Formula, Space group, Case, Functional, "Q_Bader(Ge), q = +1 [e]", "Q_Bader(Ge), q = 0 [e]"
Ga3AlP4 (gallium aluminum phosphide), #215, "germanium replacing gallium (Ge(Ga)), atomically ordered alloy", DFT-r2SCAN, 0.79, 0.70